Calculated properties

| Compound | Symmetry | Theory | Remark | Result |
|---|---|---|---|---|
| PdO2 | P-3m1 | SCAN+rVV10 | - | hole mass (harmonic mean over directions) 3.053 m_e |
| KSe | P6_3/mmc | PET-OMat-S (machine-learned potential) | - | lowest optical phonon at the zone centre (negative if imaginary) 41.37 cm⁻¹ |
| CdGaAlSTeSe2 | P1 | r2SCAN | - | volume 27.1 Å³ per atom |
| ordered CaAs0.5P3.5 | P1 | PBEsol | doubtful | mean electronic relative permittivity 9.936; long-wavelength refractive index (mean over directions) 3.152 |